First-principles data

With rev-vdW-DF2 with HSE06 band edges, we obtain for the Y_Al defect in rhombohedral perovskite AlLaO3 (atoms exchanged with reservoirs of the pure elements) (remark: not checked against measurements) a defect formation energy E^f for a mid-gap Fermi level of 1.84 eV and a ground-state defect charge for EF − EV = Eg/2 of 0.00 e.

Calculations on IrF6 adsorbed on CH3-precovered Ir(211) with 6.4 CH3 per nm² (supercell area of 1.09 nm²) with RPBE//rev-vdW-DF2 (remark: the same calculation in rev-vdW-DF2 missed its lab check on clean surfaces) yield an adsorption energy (negative values indicate binding) of -0.65 eV.

With PBEsol on HSE06 geometries, we obtain for the Os_Si defect in 4H-SiC (4H polytype, charge -1, spin 1/2, on the hexagonal site of Si, about Cs symmetry, nucleus: Si with 4 C at 1.88 to 1.90 Å, 3.09 Å from the atom with the most spin, mean of 2 alike) an atomic spin population (Voronoi partitioning) of 0.011 electrons.

Calculations on the reaction Rh(CH2CHCHCH2)(Cp)* → Rh(cyclo[CCHCHCHCH])(CH2CHCHCH2)* + H* on Rh(211) precovered with 7.9 O per nm² (1.78 nm² cell) with harmonic transition-state theory on RPBE//rev-vdW-DF2 (remark: the surface itself rearranges; the layer rearranges into a higher form than its reference, and a lower one may exist; may be too fast, as any rise to the separated fragments isn't counted; the reactant is unbound in this method, so this means little) yield a log10 of the forward rate coefficient in s⁻¹ at 200 °C of 4.5, a log10 of the forward rate coefficient in s⁻¹ at 300 °C of 6.1 and a log10 of the forward rate coefficient in s⁻¹ at 400 °C of 7.2.